Calculated properties

tetragonal RhTa₅(110) slab (space group #123), t_film = 9.2 Å / hybrid DFT (HSE06) (remark: doubtful: it includes the strain energy of another functional's geometry) / γ_surf 2.69 J/m²